Calculated properties

formula; space group; method; result; expt.
MnCrAsO6; P42nm; HSE06; "sizes of the largest moments within atomic spheres (Mn) 2.55 μB; sizes of the largest moments within atomic spheres (Cr) 2.38 μB"; -
ordered K1.5Na0.5HfSe3; C2/m; r2SCAN; r2SCAN gap without the coupling 2.14 eV; -
paraelectric tin hypothiodiphosphate; -; r2SCAN; "mean Bader basin volume (Sn) 23.9 Å³; mean Bader basin volume (P) 10.9 Å³; mean Bader basin volume (S) 28.5 Å³"; -
Mo3PtGaN; P213; r2SCAN; "reflectance (450 nm) 55 %; reflectance (550 nm) 59 %; reflectance (633 nm) 60 %; reflectance (650 nm) 59 %"; -
ZnOs2O6; P42/mnm; r2SCAN; cohesive energy with spin-orbit coupling 5.03 eV/atom; -
La5AuSi2; I4/mcm; r2SCAN; "elastic constant (C11) 93.5 GPa; elastic constant (C12) 41.6 GPa; elastic constant (C13) 38.3 GPa; elastic constant (C33) 53.2 GPa; elastic constant (C44) 14.1 GPa; elastic constant (C66) 14.8 GPa"; -
NaAc4Co3O12; Im-3; r2SCAN+U; "electrons per atom (filled shells, Co 3d) 6.9; band centre from the Fermi level (filled shells, Co 3d) -3.44 eV; electrons per atom (filled shells, Ac 6d) 1.0; band centre from the Fermi level (filled shells, Ac 6d) -2.73 eV; electrons per atom (filled shells, Ac 5f) 0.4; band centre from the Fermi level (filled shells, Ac 5f) -2.41 eV"; -
Y4HfZn5; P4/mmm; r2SCAN; "permittivity at 633 nm (ε1) 3.3; permittivity at 633 nm (ε2) 18"; -
C13H16O3; P21; r2SCAN+rVV10; "electrons per atom (filled shells, C 2p) 2.8; band centre from the valence band top (filled shells, C 2p) -4.67 eV; electrons per atom (filled shells, H 1s) 0.7; band centre from the valence band top (filled shells, H 1s) -4.98 eV; electrons per atom (filled shells, O 2p) 4.5; band centre from the valence band top (filled shells, O 2p) -4.00 eV"; -
BiCuF5; C2/c; r2SCAN; density 5.64 g/cm³; -
ZrAsS; Immm; r2SCAN; "field gradient Vzz (Zr) 2.84 ×10²¹ V/m²; field gradient's asymmetry (Zr) 0.74; quadrupole coupling size (Zr) 12.1 MHz; highest NQR line (Zr) 3.34 MHz; field gradient Vzz (As) 19.6 ×10²¹ V/m²; field gradient's asymmetry (As) 0.41"; -
CsMoH2Cl8; P-1; r2SCAN+U+rVV10 shifted to the HSE06 gap; "calculated onset above band gap 0.51 eV; onset of direct absorption at 10 per μm 2.21 eV; direct absorption at 589 nm 6.7 per μm; efficiency of an ideal solar cell 0.5 μm thick by direct absorption 19.7 %"; -
V4NiRu5; P4/mmm; r2SCAN; "reflectance (450 nm) 66 %; reflectance (550 nm) 63 %; reflectance (633 nm) 62 %; reflectance (650 nm) 62 %"; -
Ba2Rh; P63mc; r2SCAN+rVV10; "mean Bader basin volume (Ba) 41.1 Å³; mean Bader basin volume (Rh) 40.8 Å³"; -
HoAu3Al7; R-3c; r2SCAN; states at the Fermi level 0.18 per eV per atom; -
Li3Co3MnO8; C2/m; r2SCAN+U; volume 8.6 Å³ per atom; -
C15H13Cl4N3Zn; Imm2; HSE06; calculated band gap 3.30 eV; -
Ba2LaBiO6; P21/c; HSE06; calculated band gap 3.54 eV; Ba2LaBiO6 (phase not stated): optical gap = 1.77 eV (powder, square-root (indirect-type) extrapolation, diffuse reflectance)
K2CuMnS4; Fddd; r2SCAN; "hole mass (along a) 0.49 m_e; hole mass (along c) 13 m_e; hole mass (along b) 32 m_e"; -
Hf2Pd9Zn; P4/mmm; r2SCAN; "interband ε2 (3 eV) 18; interband ε2 (5 eV) 7.7"; -
BaNpTcO6; P312; r2SCAN+U; "sizes of spin moments (with spin-orbit coupling, Np) 1.21 μB; sizes of spin moments (with spin-orbit coupling, Tc) 1.57 μB"; -
Ti2Zn2Al; Cmmm; r2SCAN; "mean Bader basin volume (Ti) 12.5 Å³; mean Bader basin volume (Zn) 17.7 Å³; mean Bader basin volume (Al) 16.7 Å³"; -
ordered Ga0.5Al0.5Bi; I-42d; r2SCAN+rVV10; "elastic constant (C11) 68.4 GPa; elastic constant (C12) 34.0 GPa; elastic constant (C13) 34.0 GPa; elastic constant (C33) 68.4 GPa; elastic constant (C44) 33.1 GPa; elastic constant (C66) 33.0 GPa"; -
Sr5Ca2Sn3N2; Cmmm; r2SCAN; "wavelength (dip in reflectance) 440 nm; reflectance (dip in reflectance) 36 %"; -